| formula | space group | method | result |
|---|---|---|---|
| monoclinic Ti3PtSi4 | Pm, No. 6 | PBEsol+DMFT | long-time d-shell moment in the paramagnet (maximum over sites) 0.148 μB; maximum short-time (τ = 0) d-shell moment 1.654 μB |
| tetragonal YScPd2 | P4/mmm, No. 123 | PBEsol+DMFT | long-time d-shell moment in the paramagnet (maximum over sites) 0.000 μB; maximum short-time (τ = 0) d-shell moment 0.738 μB; quasi-particle mass in units of the bare band mass 1.006 |